DFT results

| Compound | Symmetry | System | Method | Remark | Result |
|---|---|---|---|---|---|
| TiNb$_{5}$W$_{2}$Al$_{4}$ | I4mm, #107 | +2.4% shear strain between [110] and [001] | mTASK | - | density of states within about 0.4 eV of the Fermi level 0.611 states/eV per atom |
| CsLiTeCl$_{6}$ | P312, #149 | at 6 GPa | r2SCAN meta-GGA | - | lattice constant a 6.522 Å; lattice constant c 6.264 Å; density 3.455 g/cm³; mean distance to the nearest neighbour 2.531 Å; shortest distance from Cs to its first shell of neighbours 3.158 Å; longest distance from Cs to its first shell of neighbours 3.158 Å |
| HfTaAl | Ima2, #46 | on the lattice of HfTaGa | r2SCAN+D3(BJ)-ATM+SOC | - | density of states within about 0.2 eV of the Fermi level 0.423 states/eV per atom |
| ordered Cd$_{0.8}$Hg$_{0.2}$Se | R3m, #160 | at 8 GPa | HSE06 hybrid DFT | - | theoretical band gap 1.2 eV |
| Ba$_{4}$N$_{2}$FBr | R-3m, #166 | - | r2SCAN meta-GGA | - | lowest optical phonon at the zone centre (negative if imaginary) 26.93 cm⁻¹ |
| chlorine monofluoride (ClF) | P2$_{1}$/c, #14 | at 3 GPa | HSE06+D3 | without LO-TO splitting | highest zone-center phonon frequency 776 cm-1 |
| pyrochlore Lu2Ti2O7 | Fd-3m | +0.5% uniaxial strain along [001] | r2SCAN+rVV10+SOC | - | volume 11 Å³/atom |
| WPt$_{2}$Ni | I-4m2, #119 | - | EAM (force field) | doubtful: it relaxed to a cell whose proportions differ from the given one's by over 8% | shear modulus (Hill average) 34.88 GPa; Young's modulus (Hill average) 99.44 GPa; elastic constant C11 264.5 GPa; elastic constant C12 203.5 GPa; elastic constant C13 221.1 GPa; elastic constant C33 219.0 GPa |